Simulation summary

compound; symmetry; system; theory; result
C1 Fe3 Mo3; Fd3̄m; -; r2SCAN; K0 229 GPa
Cl9 Cs3 Hg2 Mn1; R3̄m; -; HSE06+D3; theoretical energy band gap 2.25 eV
Al1 Ho2 Ni2; Immm; (001) facet; r2SCAN; ΔE_N* (r2SCAN) -1.64 eV
Ge1 Mg2 N4 Sn1; Pmn2₁; -; r2SCAN; "ρ 4.82 g/cm^3; energy above the convex hull of competing phases 19 meV per atom; cohesive energy 4.31 eV atom⁻¹"
Cr1 Hf1 Si1; Pnma; (101) facet; r2SCAN; γ_surf 2.29 J/m^2
Ni9 O10; P1̄; -; r2SCAN+U+rVV10; volume per atom 9.3 Å³/atom
N6 Sc5 Ti1; C2/m; (131) facet; r2SCAN; γ_surf 1.38 J/m^2
Cd5 S4 Se1; Cmc2₁; carriers: holes; HSE06; minimum same-k energy spacing between the topmost valence band and the next near the valence band maximum in HSE06 0.02 eV
Hg1 Mg2 Se3; Cc; -; HSE06; E_f -1.04 eV atom⁻¹
Hf5Al3C; P63/mcm; (21-30) surface; r2SCAN; γ_surf 2.05 J/m^2
B2 Mn3 O6; Pnnm; ion: Cu, by: interstitial, directions: 1; a search for hops corrected in HSE06 (with a learned potential, which alone relaxed some or all structures); HSE06 diffusion barrier for interstitial copper along the most favourable path 0.825 eV
Ta2NbRh3; Pmma; (001) surface; r2SCAN; γ_surf 2.41 J/m^2
Al6 Na8 O25 Si6; R3; -; HSE06; theoretical energy band gap 3.10 eV
I8 La2 Sn1; C2/m; (201̄) facet; r2SCAN+rVV10; "semilocal electron affinity χ = E_vac − EC 3.84 eV; semilocal IP 5.83 eV"
Fe3 Zn4; P6₃/m; -; r2SCAN; E_f 0.01 eV atom⁻¹
GdZn; Pm-3m; (110) surface; r2SCAN; non-dissociative H₂O adsorption energy with the r2SCAN functional -0.79 eV
As2 Pt2 Sr1; P2₁/c; (010) facet; r2SCAN+rVV10; work function 4.01 eV
NiPdSi2; Pmc21; dilute Ga solute; r2SCAN; "gallium heat of solution -0.26 eV; gallium solution energy E_sol at saturation 0.07 eV; lattice volume change per dissolved gallium atom 1.7 Å³"
Cd1 Hg3 Mg8 Se12; P1; -; HSEsol; "theoretical SOC-corrected band gap 2.15 eV; ρ 4.83 g/cm^3; energy above the convex hull of competing phases 25 meV per atom"
Sr2Cu6As5; I4/mmm; (107) surface; r2SCAN; γ_surf 0.46 J/m^2
Ba2 O5 S1; P2₁/c; -; r2SCAN; "modulus of elasticity in shear 20 GPa; Young's modulus 52 GPa"
Co2 O8 Ra1 V2; I4₁/acd; -; r2SCAN+U; K0 98 GPa
C2 Hf2 Nb1; C2/c; -; PBEsol; E_f -0.76 eV atom⁻¹
La3Ni6Si2; Im-3m; -; r2SCAN; "modulus of elasticity in shear 52 GPa; Young's modulus 134 GPa"
As1 Cu1; P6₃/mmc; -; HSE06; theoretical energy band gap 0.00 eV
B2 PdAl; Pm3̄m; -; RPA on RPBE's orbitals, for r2SCAN's lowest face; RPA surface energy 1.52 J/m^2
PbSb2Te4; R-3m; -; r2SCAN+rVV10; "ρ 6.83 g/cm^3; energy above the convex hull of competing phases 7 meV per atom; cohesive energy 2.87 eV atom⁻¹"
Cd1 S2 Y4; Cmcm; -; r2SCAN; "elongation of the crystal's equilibrium form 1.11; equilibrium morphology flatness 1.03; percentage area of the main crystallographic form in the equilibrium habit 52 %; surface energy weighted by Wulff facet area fractions 0.975 J/m^2; energy of formation for a particle 5 nanometres in size -1.237 eV atom⁻¹; sphericity (Wulff construction) 0.90"
Ba2 O6 Te1 Zn1; R3̄m; -; r2SCAN+U, scaled to measurement; Mn²⁺ luminescence energy from r2SCAN+U 1.72 eV
Al5 Ni3 Zr2; Cmc2₁; -; r2SCAN; E_f -0.64 eV atom⁻¹
Cu6NbO8; I422; -; r2SCAN; volume per atom 12.7 Å³/atom
Dy1 Tl1; Pm3̄m; -; r2SCAN; E_f -0.45 eV atom⁻¹